Computed values

Si in Fd-3m, N on Si's site at the coherent twin boundary on (111), charge 0, with its carrier, as in a heavily doped crystal / HSE06 on r²SCAN geometries (remark: not checked against measurements) / E_seg at the site nearest the fault plane, negative for binding: 0.003 eV / E_seg at the most stable site near the fault, negative for binding: -0.070 eV
a free-standing (101) film of 8 cation layers cut from polar orthorhombic (Pca21) Hf0.5Zr0.5O2, polar axis c, Hf and Zr in alternate planes, at +1.5% biaxial strain, with 1 × (OH⁻ added on the positive face and H⁺ added on the negative face) per 38 Å² cell / PBEsol on r²SCAN+rVV10 geometries (remark: not checked against measurements; sensitive to the arrangement of H) / vacuum level difference between the polar faces (positive minus negative): 1.34 eV